Calculated properties

formula  space group  case  functional  remark  WF [eV]
Au<sub>3</sub>In  -  film, in (001) orientation,, roughly 10 Å in thickness, outermost In sites occupied by Sb  r²SCAN  -  4.6
CoNi<sub>2</sub>  -  film, in (0001) orientation,, film thickness ~12 Å, {111}-oriented with respect to the parent cubic axes  MVS  -  4.9
MoNb<sub>2</sub>W<sub>2</sub>  Fmm2  (010) face, 9.0 Å slab  HISS  -  4.8
Ba<sub>4</sub>CuIrZn<sub>2</sub>  P-6m2  (11-20) face, 8.9 Å slab  GGA-PBEsol  -  2.6
Mo<sub>9</sub>Ta<sub>2</sub>  P-1  (100) face, 15.5 Å slab  LDA  -  4.4
CdLaPd  P-62m  (10-10) face, 19.8 Å slab  vdW-DF-cx  -  2.4
GaRh<sub>3</sub>  -  film, in (111) orientation,, roughly 13 Å in thickness, outermost Ga sites occupied by Pt  HSE12s  -  5.2
BaIrPtGa2  P4/nmm  (100) surface, 4.4 Å film  optB88-vdW  -  2.9
Ag<sub>2</sub>Ba<sub>3</sub>Sn<sub>2</sub>  C2/m  (010) face, 9.9 Å slab  GGA-PBEsol  -  2.7
MgS<sub>2</sub>Sc  R-3m  (11-20) face, 5.4 Å slab  mBEEF  -  3.1
B<sub>3</sub>C<sub>2</sub>Gd<sub>2</sub>  Cmmm  (010) face, 13.6 Å slab  PBEsol+SOC  -  5.3
CaRuO3  Pnma  (001) surface, 7.9 Å film  GGA-PBEsol  doubtful  4.3
HfMoSi<sub>4</sub>  P4/mmm  (110) face, 6.8 Å slab  LDA  -  4.5
Ag<sub>2</sub>Au  Immm  (100) face, 8.5 Å slab  r²SCAN  doubtful  4.4
AlCoNiPt  R3m  (11-20) face, 5.4 Å slab  r²SCAN  -  4.6
CCr<sub>3</sub>  Pnma  (001) face, 4.5 Å slab  GGA-PBEsol  -  4.7